Computed values

Task: estimate the rev-vdW-DF2 result for a neutral vacancy on the Pt sublattice (V_Pt) (site 1 of 2) in HfTiPt2Se8 (#10) (supercell size: 24 atoms, reference: pure elements).
Answer: ΔEf 3.2 eV

Q: What does HSE give for a neutral vacancy on the Zr sublattice (V_Zr) (site 1 of 4) in Zr8Ga4CN3 (#164) (supercell size: 48 atoms, reference: pure elements) (remark: doubtful: it includes the strain energy of another functional's geometry)?
A: The ΔEf is 5.7 eV.

Q: What does MACE-MPA-0 (machine-learned potential) give for a neutral Pt interstitial in SrScPt2Zn (I-4m2) (25-atom cell, from the pure elements)?
A: The ΔEf is 0.8 eV.

Task: estimate the SG4 result for a neutral Al-on-Ta antisite in Ta2Ru5Al3 (P-1) (30-atom cell, from the pure elements) (remark: doubtful: it includes the strain energy of another functional's geometry).
Answer: ΔEf 0.1 eV

Q: What does MS-PBEl give for a neutral Ag antisite on the In site (Ag_In) in MnAgIn2Se4 (#121) (supercell size: 32 atoms, reference: pure elements) (remark: doubtful: it includes the strain energy of another functional's geometry)?
A: The ΔEf is -0.5 eV.

Q: What does rev-vdW-DF2 give for a neutral vacancy on the I sublattice (V_I) (site 1 of 2) in β-BiI (#12) (Bi-rich limit, 24-atom supercell)?
A: The ΔEf is 1.3 eV.

Task: estimate the LDA result for a neutral I-on-Br antisite in Na3BrI2 (Immm) (30-atom cell, from the pure elements) (remark: doubtful: it includes the strain energy of another functional's geometry).
Answer: ΔEf 0.4 eV

Task: estimate the GGA-PBEsol result for a neutral K interstitial in KCuSe (P63/mmc) (24-atom cell, from the pure elements).
Answer: ΔEf 2.7 eV

Task: estimate the rMS-RPBEl result for a neutral In antisite on the As site (In_As) in InGa2N2As (#156) (supercell size: 24 atoms, reference: pure elements) (remark: doubtful: the cell isn't fully relaxed).
Answer: ΔEf 1.4 eV

Task: estimate the LDA result for a neutral vacancy on the Cs sublattice (V_Cs) in Cs2NaYCl6 (#225) (supercell size: 30 atoms, reference: pure elements) (remark: doubtful: it includes the strain energy of another functional's geometry).
Answer: ΔEf 6.0 eV

Q: What does SOGGA11 give for a neutral Au vacancy (site 4 of 5) in Au12Ag3Cu (P4/mmm) (32-atom cell, from the pure elements) (remark: doubtful: it includes the strain energy of another functional's geometry)?
A: The ΔEf is 0.7 eV.

Task: estimate the r²SCAN result for a neutral Ni-on-In antisite in Ni8In2Bi (P4/mmm) (44-atom cell, from the pure elements).
Answer: ΔEf 0.6 eV

Task: estimate the r2SCAN+SOC result for a neutral Ti antisite on the W site (Ti_W) (site 1 of 2) in TiWN2 (#156) (supercell size: 32 atoms, reference: pure elements).
Answer: ΔEf -2.5 eV

Q: What does r2SCAN+D4 give for a neutral vacancy on the H sublattice (V_H) in CsRbHOCl (#8) (supercell size: 30 atoms, reference: pure elements)?
A: The ΔEf is 2.7 eV.

Q: What does PET-MAD-S 1.6 (machine-learned potential) give for a neutral Pd antisite on the Sc site (Pd_Sc) (14-fold site) in Sc3PdAg2 (#123) (supercell size: 24 atoms, reference: pure elements)?
A: The ΔEf is 0.2 eV.

Task: estimate the r2SCAN+rVV10 result for a neutral La interstitial in La3CuO6 (Cmc21) (40-atom cell, from the pure elements) (remark: doubtful: it includes the strain energy of another functional's geometry).
Answer: ΔEf -6.0 eV